Calculated properties

tetragonal La2BeGa2O7 (P-421m, no. 113) by HSE06 => magnetization M 0.00 μ_B/atom
Y3In5S12 (P21/m) by r2SCAN => magnetization M 0.00 μ_B/atom
orthorhombic LiFeSnO4 (Imma, no. 74) by HSE06 => magnetization M 0.00 μ_B/atom
liberite (Li2BeSiO4) by r2SCAN => magnetization M 0.00 μ_B/atom